1. β-ZrF4(100) with one added ZrF4 unit, added Zr atom (originally bonded to 6 F) carrying 4 OiPr (the surface has 4 F fewer), 1.54 nm² cell: r2SCAN+rVV10 (remark: a state may be metastable) Bader charge of the Zr atom 2.67 e, total Bader charge of the ligands -2.32 e, outward shift of the Zr atom 0.66 Å, minimum Zr-surface bond length 2.18 Å, number of bonds still linking the Zr atom to the surface 2
2. magnesium zinc selenide (MgZn$_{3}$Se$_{4}$) in No. 215, Zr$_{\mathrm{Mg}}$ defect, an ordered alloy: DFT-r2SCAN Q$_{Bader}$(Zr), q = +2 2.02 e, Q$_{Bader}$(Zr), q = +1 1.75 e, Q$_{Bader}$(Zr), q = 0 1.41 e